calcium disilicide (CaSi2) (space group R-3m, No. 166), Ca lattice sites left vacant at random, 6.1 per 100 lattice sites, or 18% of the Ca sites
functional: PBEsol
smallest nearest-neighbour separation between calcium atoms: 3.72 angstrom
minimum Ca–Si nearest-neighbor distance: 2.88 angstrom
smallest nearest-neighbour separation between silicon atoms: 2.30 angstrom

reaction N(CH3)3(a) → CH3N(CH2)CH3(a) + H(a) on δ-Ni2Si(100), Ni termination, b < a < c axis convention
functional: harmonic transition-state theory on RPBE//rev-vdW-DF2
log₁₀ of the forward rate constant k_f (s⁻¹) at 200 °C: 0.8
log₁₀ of the forward rate constant k_f (s⁻¹) at 300 °C: 2.8
log₁₀ of the forward rate constant k_f (s⁻¹) at 400 °C: 4.2
log10 k_b (s⁻¹ per site, unit coverages) at 300 °C: 6.8
reactive sticking coefficient at 300 °C (log10): -9.7

layered hexagonal (held flat) AlN with Y on 16.7% of the cation sites, clamped to the wurtzite phase's (0001) plane at +1% biaxial strain, one quasi-random Al40Y8N48 cell
functional: LDA
remark: not checked against measurements
energy difference from the wurtzite film, E − E_film(wurtzite): 299.0 meV per formula unit

the gas-phase dissociative electron attachment e⁻ + Ga(MeCp)Me2 → Ga(MeCp)Me + CH3⁻
functional: B2GP-PLYP-D3(BJ)//ωB97X-D3(BJ)
remark: not checked against measurements
reaction threshold energy from thermochemistry at 0 K: 3.16 eV

Al–Cl scission reaction Al(C5H7O2)Cl2* → Al(C5H7O2)Cl* + Cl* (C5H7O2 = acac) on Al/Co-terminated CoAl(110), acac: acetylacetonate
functional: r2SCAN+rVV10//rev-vdW-DF2
remark: the same calculation in rev-vdW-DF2 missed its lab check; the saddle has no imaginary mode on a rigid slab; the slab's lower magnetic state isn't used
E_a from the adsorbed reactant: 0.44 eV
E_TS relative to the gas-phase reactant: -2.06 eV

interstitial Mo in amorphous W4N, relaxed from the largest voids, mean over sites
functional: RPBE on r2SCAN geometries
remark: the same calculation in r2SCAN missed its lab check; a learned potential made the glass; other atoms move most in some hops; single hops understate the barrier to diffusion
lowest hopping barrier (single jump): 1.54 eV
saddle-point solution energy of the lowest-barrier hop vs. bulk Mo: 2.39 eV

F interstitial in amorphous In-Ga-O (In:Ga = 1:1), at a site where it rests at charge -1 as a fluoride ion, with F bonded to Ga at 1.96 Å, Ga at 1.96 Å, Fermi level at the conduction band minimum, against ½F2
functional: HSE06
remark: a learned potential made the glass; not checked against measurements; one site in one model
energy of formation for charge state -1: -2.67 eV

an isolated pair of neutral Si and Ir atoms, lowest electronic state found, classical scattering by the repulsive part of the potential, Ir striking Si at rest, by laboratory energy
functional: scalar-relativistic r2SCAN
remark: not checked against measurements
nuclear stopping power per unit atomic number density at 784 eV: 673 eV Å²
nuclear stopping power per unit atomic number density at 2353 eV: 1280 eV Å²
nuclear stopping power per unit atomic number density at 7844 eV: 2250 eV Å²
nuclear stopping power per unit atomic number density at 23532 eV: 3430 eV Å²

copper (Cu) (space group Fm-3m, No. 225), cleavage along a (111) plane doped with W at Cu sites, 4.52 W per nm² or 1 per 4 primitive cells of the plane, neutral cell, cut between atomic planes 2.06 Å apart
functional: r2SCAN
maximum local magnetic moment at a rigid opening of 0.25 Å: 0.90 μ_B
maximum local magnetic moment at a rigid opening of 0.45 Å: 0.98 μ_B
maximum local magnetic moment at a rigid opening of 0.49 Å: 0.99 μ_B
maximum local magnetic moment at a rigid opening of 0.65 Å: 1.03 μ_B
maximum local magnetic moment at a rigid opening of 0.9 Å: 1.09 μ_B
maximum local magnetic moment at a rigid opening of 1.4 Å: 1.22 μ_B

L10 TiAl(111) with one adsorbed O atom per cell, 111 Å² surface cell
functional: r2SCAN + Boltzmann transport
remark: this method missed its lab check on pure metals
diffusivity of surface scattering, 1 - p (0 if perfectly specular): 0.861
(ρ_film − ρ_0)·t/2 for a thick film with two identical surfaces, averaged over current directions: 15.71 μΩ cm nm
Δρ·d per surface, thick-film limit, I ∥ [1-10]: 12.15 μΩ cm nm
Δρ·d per surface, thick-film limit, I ∥ [11-2]: 19.27 μΩ cm nm
diffuse scattering cross-section per defect, σ_diff: 3.9 Å²
added resistivity × thickness versus the clean surface, scaled to one defect per nm²: 0.71 μΩ cm nm

substrate-free TiO2 film (tetragonal rutile, P42/mnm) with (100) orientation and 6 layers of cations, 2×2 cell, with 3 NH3 taken up on each face per 54 Å² cell
functional: one-shot HSE06 on r2SCAN+rVV10 orbitals and geometries
remark: not checked against measurements
surface energy (mean of both faces, relative to the crystal and free NH3 at 0 K): 0.06 J/m^2
adsorption energy per NH3 relative to the bare film (negative if favorable): -0.780 eV

gas-phase reaction Al(CH3)3 + SiH3OH → Al(OSiH3)(CH3)2 + CH4, second reactant: a molecular model of a lone silanol, in its smallest model; surface modeled: silica
functional: PBE0-D3(BJ)//ωB97X-D3(BJ)
remark: not checked against measurements
molar reaction enthalpy Δ_rH at T = 298 K: -165.5 kJ/mol

4H-SiC(000-1) covered with H, reaction NH3(g) + H* → NH2* + H2(g) (exchange with a surface group; the two bonds swap partners) at a surface C atom, 0.98 nm² cell
functional: r2SCAN+rVV10
R(N-C) in the transition-state geometry, new bond: 4.76 angstrom
R(H-H) in the transition-state geometry, new bond: 0.76 angstrom
transition-state interatomic distance of the N–H bond broken in the reaction: 2.16 angstrom
transition-state interatomic distance of the C–H bond broken in the reaction: 2.34 angstrom
lower bound on the imaginary frequency of the transition state: 55 cm-1

alpha-aluminum fluoride (space group R-3c, No. 167), substitutional tungsten on the aluminum site
functional: HSE06
remark: spin-orbit coupling matters here, and is left out; less sure for a partly filled d or f shell; the host's gap may be too narrow
(2+/+) defect level above the top of the valence band: 3.38 eV
(2+/+) defect level below the bottom of the conduction band: 7.16 eV
(+/0) defect level above the top of the valence band: 5.57 eV
(+/0) defect level below the bottom of the conduction band: 4.96 eV
(0/2-) defect level above the top of the valence band: 9.88 eV
(0/2-) defect level below the bottom of the conduction band: 0.65 eV

low-density a-InGaZnO4 model with ρ = 5.53 g·cm⁻³, O atom (bonded to 4 In at 2.10 to 2.33 Å), defect-free, quenched sample 8
functional: r2SCAN with semicore states
remark: such values missed their lab check; a learned potential made the glass
C_Q(¹⁷O): 2.12 MHz

substrate-free HfO2 film with a thickness of 6 cation layers, cut parallel to the (100) plane of the polar Pca21 crystal, polar axis c, with 1 HF taken up on each face per 25 Å² cell
functional: one-shot HSE06 on r2SCAN+rVV10 orbitals and geometries
remark: not checked against measurements; sensitive to the arrangement of H
Δ(E_vac − E_VBM) relative to the bare film (bulk VBM, mean of the two faces): 0.03 eV